Computed values

With PBEsol (partly with r²SCAN force constants) + T-matrix and Boltzmann transport, we obtain for a F_O center in tetragonal rutile SnO2 (defect charge +1, conc. 1E20 cm-3, temp. 300 K, relaxation-time approx., w/o free-carrier scattering) (remark: the same calculation in r2SCAN missed its lab check on dopants that give free carriers; the defect's scattering is probably a little low) a frequency below which phonons contribute 50% of κL of 2.9 THz and a phonon mean-free-path threshold below which 50% of heat conduction occurs of 64 nm.

With r²SCAN+rVV10//rev-vdW-DF2, we obtain for the reaction CH3NH2* → CH3NH* + H* on Mo(111) (remark: the same calculation in rev-vdW-DF2 missed its lab check) an energy barrier for the surface reaction from the adsorbed initial state of 0.78 eV and an ETS relative to the gas-phase reactant of -0.60 eV.

With rev-vdW-DF2, we obtain for O3/c-TaN(100), clean surface, distorted (molecular adsorption, coverage 0.65 nm⁻²) (remark: the thin slab distorts; the surface is metastable, as it has a lower form; at best metastable, as a reacted form is lower in r2SCAN+rVV10) a shortest bond length between an O atom of the adsorbate and an Ta atom of the surface of 1.94 Å.

With RPBE ΔSCF on r²SCAN+rVV10 geometries, we obtain for a B atom (in BCl2; bonded to 2 Cl, and to 3 Ru of the surface) of the adsorbed product of the step BCl3 → BCl2* + Cl* on pristine Ru(0001) (coverage 0.99 × 10¹⁴ cm⁻²) (remark: not checked against measurements; the product may have lower forms) a ΔBE(B 1s) vs. B bonded to 3 Cl in gas-phase BCl3, after adding the work function Φ of the adsorbate-free surface of -4.70 eV.

With r²SCAN+rVV10, we obtain for the reaction O-H* + Hf(NMe2)4 → O-Hf(NMe2)3* + HNMe2 (Hf(NMe2)4 = tetrakis(dimethylamido)hafnium) at a full inhibitor layer of (dimethylamino)trimethylsilane (bound by SiMe3(NMe2) + H* → SiC3H9* + C2H7N; 3.4 per nm²), less one molecule per cell, on a-TiO2 with a surface OH coverage of 4.1 per nm² (in-plane cell area 1.46 nm²) (remark: one patch of a glass that a learned potential made) a Bader charge of the reacting O atom at the transition state of -1.19 e, a Bader charge of the reacting H atom at the transition state of 0.58 e, a Bader charge of the reacting Hf atom at the transition state of 2.41 e and a Bader charge of the reacting N atom at the transition state of -1.26 e.

With B3LYP-D4/C-PCM, we obtain for the Si-O bond-breaking step in wet etching of low-k SiCOH (modeled by the Si(CH3)(OH)2-OSiH3 cluster) by NH3 in water (3 additional explicit water molecules, 1 M etchant, associative mechanism) (remark: this method missed its lab check) a Gibbs free energy rise ΔG (25 °C, between the two barrier-defining points of ωB97M-V) of 109.0 kJ/mol.

Calculations on the gas-phase dissociative ionization e⁻ + Ta(allyl)Cl4 → Ta(allyl)Cl3⁺ + Cl + 2 e⁻ with r²SCAN-D4//ωB97X-D3(BJ) (remark: not checked against measurements) yield a 0 K thermochemical limit for the reaction of 10.32 eV.

With DFT (LDA), we obtain for monoclinic HfO2, space group P21/c, doped with calcium (3.12% of cation sites) and containing 1.56% compensating oxygen vacancies (epitaxially strained to the (001) plane of the polar phase at -3% biaxial strain, in its own lowest-energy orientation, single Hf31CaO63 SQS) (remark: not checked against measurements) a mean static dielectric constant at fixed strain of 16.3, an out-of-plane static dielectric constant (constant strain, long axis parallel to the film normal, twofold axis perpendicular to it) of 14.2, a one third of the trace of the optical dielectric tensor of 4.98, a smallest principal component of the clamped static dielectric tensor of 13.9, a second-largest principal static permittivity at constant strain of 17.0 and an ε_max^S (static, largest principal value) of 18.0.

With one-shot HSE06 on r²SCAN+rVV10 orbitals and geometries, we obtain for a freestanding (001)-oriented Hf0.5Zr0.5O2 thin film 2 cation layers thick, cut from the ferroelectric orthorhombic Pca2_1 phase (polar c axis, alternating Hf/Zr planes, 1 × (F⁻ added to the positive face, O → F on the negative face) per 26 Å² surface cell) (remark: not checked against measurements; it may have no barrier to the lower form; only metastable; the k-mesh can miss a band edge) an electron affinity from the bulk CBM at the positive polar surface of 2.70 eV and an electron affinity χ of the negatively poled surface, referenced to the bulk conduction band minimum of 2.67 eV.

Calculations on the gas-phase reaction Cu(hfac)(OH2) → Cu(hfac) + H2O (hfac: hexafluoroacetylacetonato) with CCSD(T)//PBE0-D3(BJ) yield a bond dissociation enthalpy at 298 K of 85.7 kJ/mol.

Calculations on dissociative electron capture by Ta(SH) to form Ta + SH⁻ in the gas phase with CCSD(T)//ωB97X-D3(BJ) (remark: not checked against measurements; a ground state's spin is unsure; an atom's spin-orbit lowering may be too small) yield a 0 K thermochemical limit for the reaction of 0.98 eV.

Calculations on gaseous CoF(CO)2⁺ (quartet, cation of: dicarbonylfluorocobalt) with ωB97X-D3(BJ) yield a Co-F internuclear distance of 1.716 Å, a central atom–ligand distance d(Co–C) of 2.085 Å, a θ_C-Co-C of 114 degrees, a smallest C–Co–F bond angle of 116 degrees and a maximum C–Co–F valence angle of 117 degrees.

Calculations on interstitial O2 in a-InGaZnO4 (cooling rate 3 K/ps) (mean over positions adjacent to cavities, electron chemical potential at the CBM, measured from O2 gas) with hybrid DFT (HSE06) (remark: a learned potential made the glass; not checked against measurements, and a related check on crystals missed; without dispersion) yield a formation energy in charge state 0 of 1.15 eV, a formation energy in charge state -1 of 0.49 eV and a formation energy in charge state -2 of 0.06 eV.

With optB88-vdW//rev-vdW-DF2, we obtain for the (10-12) surface of WAl5 in P6322 (outer planes as cut: Al2/AlW/Al2/AlW at depths of 0.0/0.5/1.0/1.5 Å) (remark: not checked against measurements) a work function of 4.30 eV.

With r²SCAN+rVV10, we obtain for (Al, F) co-substituted perovskite BaTiO3 (1 Al on Ti sites and 1 F on O sites per 8 formula units) (most stable configuration found, cell and ions fully relaxed, Cm symmetry) (remark: not checked against measurements) a Ti effective coordination number of 5.3, a largest deviation of Ti from its ideal lattice site of 0.27 Å, a ⟨Al–X⟩ bond length of 1.958 Å, a shortest bond distance involving aluminum of 1.926 Å, an Al effective coordination number of 6 and a largest deviation of Al from its ideal lattice site of 0.05 Å.

With r²SCAN-D4/SMD//B3LYP-D4, we obtain for Ge-Ge bond cleavage in Ge(GeH3)2(OH)-GeH3 (a cluster model of germanium) by OH⁻ in aqueous solution (3 additional explicit water molecules, 1 M etchant, associative mechanism) (remark: this method missed its lab check) a G(product complex) − G(separated reactants) at 25 °C of 16.3 kJ/mol.

Calculations on zinc blende GaN with Be on 18.8% of the cation sites and compensating vacancies on 6.25% of the N sites (stress-free, one quasi-random Ga39Be9N45 cell) with HSE06 on r²SCAN+rVV10 geometries (remark: not checked against measurements) yield an E_VBM − E_VBM(wurtzite), aligned at the anions of -0.06 eV and an E_CBM − E_CBM(wurtzite), aligned at the anions of -0.12 eV.

Calculations on gaseous TiHCl3 (name: trichlorohydridotitanium) with ωB97M-V//ωB97X-D3(BJ) yield a proportion of Ti 3d character in the extra electron's orbital in the optimised anion structure of 80 %, a proportion of Cl 3p character in the extra electron's orbital in the optimised anion structure of 12 %, a fraction of the relaxed anion's excess-electron orbital outside the occupied free-atom shells of 8 % and a √⟨r²⟩ of the excess-electron orbital at the anion's equilibrium structure of 1.2 Å.

Calculations on the surface reaction C2H5(a) → C2H4(a) + H(a) on the Al termination of θ-CuAl2(001) in the presence of preadsorbed N (10.9 atoms per nm²) (slab cell with a surface area of 1.46 nm²) with harmonic transition-state theory on rev-vdW-DF2 (remark: this method missed its lab check on clean surfaces' barriers; the surface itself rearranges; may include a further rebuilding of the surface) yield a log10(k1/s⁻¹), forward step, T = 200 °C of -1.8, a log10(k1/s⁻¹), forward step, T = 300 °C of 0.7, a log10(k1/s⁻¹), forward step, T = 400 °C of 2.5 and a log10(k_rev/s⁻¹) at 300 °C, per site at unit coverages of 9.7.

With transition-state theory on RPBE with r²SCAN+rVV10's prefactor, we obtain for Pt/Cu(111) (single adatom) (remark: the same calculation in r2SCAN+rVV10 missed its lab check on barriers; only a scale, as the barrier is under 3 kT) a k_hop per path along the easiest direction (T = 25 °C) of 3.9e+11 s⁻¹, a k_hop per path along the easiest direction (T = 100 °C) of 5.3e+11 s⁻¹, a k_hop per path along the easiest direction (T = 250 °C) of 7.7e+11 s⁻¹ and a k_hop per path along the easiest direction (T = 400 °C) of 9.4e+11 s⁻¹.

Calculations on CH2OH* → CH2* + OH* on Al-terminated RuAl(100) with harmonic transition-state theory on RPBE//rev-vdW-DF2 yield a log10(k1/s⁻¹), forward step, T = 200 °C of 8.7, a log10(k1/s⁻¹), forward step, T = 300 °C of 9.6, a log10(k1/s⁻¹), forward step, T = 400 °C of 10.2 and a log10(k_rev/s⁻¹) at 300 °C, per site at unit coverages of 1.3.

With transition-state theory on optB88-vdW//r²SCAN+rVV10 (no better than guessing on published processes), we obtain for the initial uptake of bis(cyclopentadienyl)dihydridomolybdenum after the inhibitor acetylacetone (enol) (100 Pa; a full layer wherever it stays) on bare Mo(110) versus amorphous Si3N4 with 4.3 NH2 and 4.3 NH per nm² (precursor at 10 Pa) (remark: r2SCAN+rVV10 missed its lab check on sticking probabilities; first steps on ideal surfaces, not a film's selectivity; one patch of a glass that a learned potential made; the limits are for a further step that takes 1 s or no time; the slab has a lower form; this approach missed its lab check on selectivity; uptake on Mo(110) may be too high) a lower bound on log10 of the ratio of uptake rates, Mo(110) to Si3N4, at 150 °C of 30.5, a lower bound on log10 of the ratio of uptake rates, Mo(110) to Si3N4, at 250 °C of 24.7, a lower bound on log10 of the ratio of uptake rates, Mo(110) to Si3N4, at 350 °C of 20.8, an upper limit of log10 of the uptake rate on Mo(110) over that on Si3N4 at 150 °C of 32.6, an upper limit of log10 of the uptake rate on Mo(110) over that on Si3N4 at 250 °C of 26.4 and an upper limit of log10 of the uptake rate on Mo(110) over that on Si3N4 at 350 °C of 22.2.

With hybrid DFT (HSE06), we obtain for the Be_Al-V_Al complex in wurtzite AlN in P6_3mc, hexagonal (total magnetic moment 1 μB for q = +1 and 0 μB for q = 0, metastable configuration at q = 0) (remark: the same atoms are lower as another defect; such barriers missed their lab check, and real ones can be far lower) a classical thermal barrier for hole capture from the 1D configuration-coordinate model, starting charge state 0 of 0.62 eV and a hole capture barrier from Marcus theory (initial charge state 0) of 0.22 eV.

Calculations on V_O in amorphous In-Ga-Zn-O (In:Ga:Zn = 1:2:1 at. ratio) (EF at CBM, ½O2 as reference state, 171-atom structure no. 2) with hybrid DFT (HSE06) (remark: a learned potential made the glass; not checked against measurements) yield an E_form (q = 0, most stable site) of 2.53 eV.

With DFT (r2SCAN), we obtain for t-ZrO2:La (P42/nmc) with 12.5% La on the cation sublattice and 3.12% charge-compensating V_O on the O sublattice (epitaxially strained to the (001) plane of the polar phase at -2% biaxial strain, in its own lowest-energy orientation, single Zr28La4O62 SQS) (remark: the same calculation in r2SCAN+rVV10 missed its lab check; the tetragonal cell is distorted, and is tetragonal only on average) a mean static dielectric constant at fixed strain of 36.1, an out-of-plane static dielectric constant at fixed strain, with the fourfold axis along the film normal of 23.4, a smallest principal component of the clamped static dielectric tensor of 23.0, a second-largest principal static permittivity at constant strain of 38.4 and an ε_max^S (static, largest principal value) of 46.9.

With ωB97M-V/SMD//B3LYP-D4, we obtain for the breaking of the silicon-silicon bond in SiH2(OH)-SiH3 (a molecular model of silicon) by HF under aqueous conditions (3 additional explicit water molecules, 1 M etchant, associative mechanism) (remark: this method missed its lab check; in ωB97M-V/SMD it lies below a neighboring minimum, so is no barrier from that side) a Gibbs free energy of the first transition state (Si-F bond formation and 2 H transfers) relative to the separated reactants at 25 °C of 54.3 kJ/mol and a free energy of the third transition state (3 hydrogen transfers) relative to the isolated reactants at 25 °C of 71.3 kJ/mol.

With rev-vdW-DF2, we obtain for formation of adsorbed HCl from CoCl* and H*, leaving Co*, on Al/Co-terminated CoAl(110) (remark: this method puts whole depositions too far uphill; the program warned about an electronic state) a reaction energy E_rxn, non-interacting separate adsorbates of 1.99 eV.

With ωB97X-D3(BJ), we obtain for gaseous PH2Br (name: bromophosphine) a central atom–ligand distance d(P–H) of 1.415 Å, a P-Br internuclear distance of 2.224 Å, an angle between the P–Br and P–H bonds of 96 degrees and a θ_H-P-H of 93 degrees.

With r²SCAN on HSE06 geometries, we obtain for interstitial Al in alpha-Al2O3 in R-3c (charge +2, spin 1/2, about C3 symmetry, nucleus: O with 4 Al at 1.77 to 2.11 Å, 1.77 Å from the atom with the most spin, mean of 3 alike) (remark: this charge is never the stable one; in a test radical the isotropic part was over 25% off the all-electron value) an isotropic hyperfine parameter a for ¹⁷O of -16.1 MHz and an axial component of the ¹⁷O hyperfine tensor, (A∥ − A_iso)/2 of -2.29 MHz.

With r²SCAN+rVV10, we obtain for PH3 adsorbed on bare C54-TiSi2(001) (coverage 0.64 per nm², intact) (remark: the thin slab distorts; the surface is metastable, as it has a lower form; at best metastable, as a reacted form is lower in r2SCAN+rVV10) a net Bader charge of the adsorbate of -0.05 e and a work function change upon adsorption of -0.29 eV.

Calculations on the gas-phase dissociative ionization e⁻ + RhCp(NH3) → RhCp + NH3⁺ + 2 e⁻ with ωB97M-V//ωB97X-D3(BJ) (remark: not checked against measurements) yield a 0 K thermochemical limit for the reaction of 11.11 eV.

With r²SCAN+rVV10, we obtain for HfCp2Cl2 adsorbed on α-cristobalite SiO2(101) with 2.4 OSiMe3 and 2.4 OH per nm² (coverage 0.61 per nm², intact) (remark: not checked against measurements; distant slab atoms move, so it may depend on the cell's size; one of several forms of this termination) an Ead (negative values indicate attraction to the surface) of -0.59 eV.